First-principles data

FeMn$_{3}$B$_{2}$ [Fmm2, No. 42] (+2% biaxial strain in the (001) plane, other dimensions held) was studied in PET-OMat-S (machine-learned potential), where its energy difference ΔE with respect to the unstrained lattice equals 9.661 meV atom⁻¹ and its direction-averaged in-plane stress σ$_{ip}$ (positive for tension) equals 8.362 GPa.